First-principles data

MgZn6O7 (Cm) | evGW0@PBEsol | theoretical largest gap near EF 2.609 eV | theoretical gap between the highest occupied and lowest unoccupied levels 2.609 eV
ordered In0.875Ga0.125As (P2), Si substituting for As (site 4 of 4), 1 in 16 | HSE06 | theoretical largest gap near EF 0.422 eV | theoretical gap between the highest occupied and lowest unoccupied levels 0.000 eV